amorphous In-Ga-Zn-O (In:Ga:Zn = 2:1:3), O atom (bonded to 3 In and 1 Ga; to 2 In and 1 Ga without the defect; 2.34 Å from the defect) at an O vacancy holding two H (charge +2; as one H on metal and a hydroxyl; the missing O was bonded to 1 In and 3 Zn; nearest metals Zn at 1.7 Å, Zn at 2.2 Å, Zn at 2.2 Å, In at 2.5 Å and Zn at 3.0 Å)
functional: r2SCAN
remark: such values missed their lab check; a learned potential made the glass
C_Q(¹⁷O): 2.76 MHz
quadrupolar asymmetry: 0.89

2H-WS2 (P63/mmc, no. 194), Gd on the W site (Gd_W), with the pure elements as reservoirs
functional: HSE06
remark: a hybrid suits this metal reservoir poorly; the guest's 4f shell is frozen; not checked against measurements
formation energy at the VBM for charge state -2: 2.30 eV
formation energy at the VBM for charge state -3: 3.86 eV

LiPd (P-6m2, no. 187), r2SCAN structure
functional: LAK + Boltzmann transport with a constant mean free path
remark: the same calculation in r2SCAN missed its lab check; so anisotropic that a polycrystal's value can lie far from the mean
initial slope dρ_H/dB of the ordinary Hall resistivity for B ∥ a at 295 K (negative if electron-like): -2.30 ×10⁻¹⁰ m³/C
ordinary weak-field Hall coefficient at 295 K with the field along the c axis (negative for electron-like carriers): -1.43 ×10⁻¹⁰ m³/C
orientation-averaged normal Hall coefficient at 295 K (low field, negative for n-type conduction): -2.01 ×10⁻¹⁰ m³/C

atomic H adsorbate/TiN(100) (mixed N/Ti termination)
functional: rev-vdW-DF2
net atoms-in-molecules (AIM) charge of the adsorbate: -0.50 e
ΔWF on adsorption, 1.07 nm² per adsorbate: 0.52 eV
top harmonic vibrational frequency of the adsorbed species: 1466 1/cm